Computed values

r2SCAN predicts that silicon incorporated on the phosphorus sublattice (Si_P) in rhombohedral Al₈PAs₇ (space group R3) (1 in every 4 substituted) (remark: doubtful: the k-mesh, or the interpolation on it, may be too coarse) has a net spin moment of the cell of 0.250 μB and a largest spin moment on one atom of 0.046 μB.

N12 predicts that the (101) surface of Zr4CuAs (space group P4/mcc) (4.1 Å film) (remark: doubtful: it includes the strain energy of another functional's geometry) has a surface energy of 1.77 J/m2.

HISS predicts that a sheet of trigonal Zr₃S₅Te (space group P31m) (1 ML) has an ionization potential of 6.84 eV.

rev-vdW-DF2 predicts that the (10-10) surface of ScPd4Ga2Al (space group R-3m) (5.1 Å film) (remark: doubtful: it includes the strain energy of another functional's geometry) has a surface energy of 1.35 J/m2.